DFT (PBEsol) gives Ti3Pd3SiGe2 in P-62m a ΔEf of -0.81 eV per atom.

r2SCAN+rVV10 gives NbPdSi in Pnma, No. 62 (remark: doubtful: it includes the strain energy of another functional's geometry) a ΔEf of -0.73 eV per atom.

DFT (PBEsol) gives Mn4Ga4Al3In in Imm2 a ΔEf of -0.13 eV per atom.

DFT-LDA gives Pd4Cu3InSn in Cm, No. 8 (remark: doubtful: it includes the strain energy of another functional's geometry) a ΔEf of -0.32 eV per atom.